At the CCSD(T)//ωB97X-D3(BJ) level, the gas-phase dissociative electron attachment e⁻ + InH2(NEtMe) → InH2 + NEtMe⁻ (remark: not checked against measurements) shows a thermodynamic threshold (T = 0 K) of 2.17 eV.